DFT results

crystal; symmetry; functional; result; lab value
Ba2AlUO6; No. 225; HSE06; "computed min. direct gap 4.19 eV; crystallographic density D_x 7.63 g/cm3"; -
Li2CdSiS4; I-4; HSEsol; "computed min. direct gap 4.49 eV; crystallographic density D_x 2.88 g/cm3; energy above the convex hull of competing phases 10 meV per atom"; Li2CdSiS4 (orthorhombic, Pmn21): band gap = 3.76 eV, density = 2.88 g/cm³ (X-ray density)
Ni2MnF6; No. 136; r2SCAN+U; computed min. direct gap 3.68 eV; -
PbSiAs2; No. 122; r2SCAN; computed min. direct gap 0.27 eV; -
K3SbSe4; No. 217; HSE06; computed min. direct gap 2.38 eV; -
LiNiRuO4; No. 10; r2SCAN+U; computed min. direct gap 0.52 eV; -
TlAu4I5; P-421m; HSE06; computed min. direct gap 1.97 eV; -
Sc2Te4O11; No. 15; r2SCAN; computed min. direct gap 3.59 eV; -
TlGeBr3; No. 62; HSE06; computed min. direct gap 1.53 eV; -
Li2SiF6; No. 84; HSE06; "computed min. direct gap 10.18 eV; crystallographic density D_x 2.54 g/cm3; energy above the convex hull of competing phases 35 meV per atom"; Li2SiF6 (hexagonal, P321): density = 2.8 g/cm³
delafossite CuNbN2; -; HSE06; computed min. direct gap 1.47 eV; -
NaNi2O4; No. 11; r2SCAN+U; computed min. direct gap 0.68 eV; -
YAuO2; R-3m; r2SCANh; "computed min. direct gap 3.62 eV; crystallographic density D_x 8.04 g/cm3; energy above the convex hull of competing phases 49 meV per atom"; -
CsK2RhF6; No. 216; HSE06; computed min. direct gap 4.69 eV; -
LuSeF; No. 62; HSE06; computed min. direct gap 4.24 eV; -
α-Fe2O3; R-3c; HSE06; "computed min. direct gap 3.44 eV; crystallographic density D_x 5.28 g/cm3"; smallest direct gap = 2.58 eV (corundum, photoelectrochemical spectral response), density = 5.25 g/cm³ (hematite)